First-principles data

- CoAuCuBi3 in P-3m1, 3 GPa: r2SCAN meta-GGA change in volume -3.104 %
- BaIn2O4 in R-3m, in the unit cell of BaBi2O4: r2SCAN+D4 (remark: doubtful) hole mass (harmonic mean over directions) 3.007 m_e
- Mg3Zn2S2Te3 in Imm2: DFT (PBEsol) (remark: doubtful) hole mass (harmonic mean over directions) 0.404 m_e
- HfV2C2 in C2/m, ordered Immm structure: r2SCAN meta-GGA lattice constant a 5.054 Å, lattice constant b 9.726 Å, lattice constant c 3.095 Å, density 8.403 g/cm³, mean distance to the nearest neighbour 2.062 Å
- ordered Mg0.25Cd0.75S in P21/m: MACE-MPA-0 (machine-learned potential) formation energy -0.73 eV per atom
- Li2PbCrO4 in I-42m: r2SCAN meta-GGA (remark: doubtful: the cell is unstable against strain in DFT) shear modulus (Hill average) 12.34 GPa, Young's modulus (Hill average) 35.40 GPa, elastic constant C11 165.1 GPa, elastic constant C12 67.56 GPa, elastic constant C13 67.24 GPa, elastic constant C33 102.2 GPa
- Mn2SiGe in P21, +1.6% biaxial strain in the (001) plane: r2SCAN meta-GGA density of states within about 0.2 eV of the Fermi level 0.406 states/eV per atom, spin polarisation near the Fermi level -18.47 %, largest spin moment on one atom 2.531 μB
- Li2MnCl4 in I-4, up-up-down magnetic order: r2SCAN meta-GGA net magnetic moment 0.24 μB per atom
- stannite Cu2HgGeS4, -1% (100) biaxial strain: HSE06 hybrid DFT calculated smallest direct gap 1.155 eV, energy relative to the unstrained cell 1.025 meV/atom, mean in-plane stress, positive in tension -0.809 GPa [experimental value: unstrained Cu2HgGeS4 (high-temperature orthorhombic, Pmn21): band gap = 1.6 eV]
- Pd6IrPt in P4/mmm: HSEsol density of states within about 0.2 eV of the Fermi level 0.854 states/eV per atom
- Fe2PtNi9 in P4/mmm: r2SCAN meta-GGA density of states within about 0.4 eV of the Fermi level 0.796 states/eV per atom, spin polarisation near the Fermi level -60.64 %, largest spin moment on one atom 3.097 μB
- Ti4CrN4 in I4/m, +3.6% (001) biaxial strain, out-of-plane dimension fixed: r2SCAN meta-GGA net magnetic moment 0.27 μB per atom
- Mn3FeCo4 in P4/mmm: rVV10 (remark: without LO-TO splitting) highest zone-center phonon frequency 300 cm⁻¹
- MoReS4, 2D slab, isotropic in-plane strain of +4.5%: optB88-vdW density of states within about 0.2 eV of the Fermi level 0.418 states/eV per atom, energy relative to the unstrained cell 28.63 meV/atom, mean in-plane stress, positive in tension 3.764 N/m
- Ti3VTe6 in R-3: HISS largest spin moment on one atom 2.772 μB
- C14H12N2S4 in P-1, at 4 GPa: rVV10 volume 9.6 Å³ per atom
- C4H5BrN2O in P-1, -2% biaxial strain in the (001) plane: r2SCAN+D3(BJ) calculated smallest direct gap 4.158 eV
- cerium monosulfide in Fm-3m: DFT (PBEsol) density of states within about 0.2 eV of the Fermi level 2.613 states/eV per atom, mean Fermi velocity 1.106 10⁵ m/s, shear modulus (Hill average) 55.19 GPa, Young's modulus (Hill average) 139.9 GPa, elastic constant C11 271.8 GPa, elastic constant C12 14.42 GPa
- Au2In4Sb in I4mm: DFT (PBEsol) density of states within about 0.2 eV of the Fermi level 0.399 states/eV per atom
- double perovskite LiLa2NbO6, -2.4% (001) biaxial strain: DFT (PBEsol) volume 12.4 Å³ per atom
- Sc5Bi4S in I4/mmm: DFT (PBEsol) volume 24.5 Å³ per atom
- VIr4Co3 in I4/mmm: DFT-LDA calculated band gap 0.00 eV
- ordered Sc2SiTe0.25Se0.75 in R-3m: PET-OMat-S (machine-learned potential) elastic constant C44 57.74 GPa, Poisson's ratio (Hill average) 0.261, longitudinal speed of sound in a polycrystal 5.547 km/s, transverse speed of sound in a polycrystal 3.155 km/s, elastic Debye temperature 376.6 K
- Ti3WAl2 in P4/mmm: r2SCAN-L volume 16.0 Å³ per atom